Simulation summary

Crystal & Space group & Case & Method & Result \\
\hline
KLaTi2O6 & I-42m & - & PBEsol & minimum optical phonon frequency ω_min at the Γ point (imaginary modes negative) -38.35 1/cm; one-third of the trace of the high-frequency dielectric tensor 6.652; long-wavelength index of refraction (isotropic average) 2.579 \\
ordered Sc0.5Ga0.5N & R-3m & +1% in-plane biaxial strain, (0001)-oriented (pseudocubic {111}) & r2SCAN & calculated largest energy gap near the Fermi level 1.900 eV; calculated energy of the lowest unoccupied state relative to the highest occupied state 1.900 eV \\
Sr2TiNbO6 & I4/m & V_O (q = 0) defect (6-fold site), pure-element reservoirs, 30-atom supercell & MACE-MPA-0 (machine-learned potential) & energy of formation 5.96 eV \\
ordered BiSbS1.5Te1.5 & Cm & 2D sheet, 1L & PBE+D3(BJ) & calculated Eg 0.98 eV \\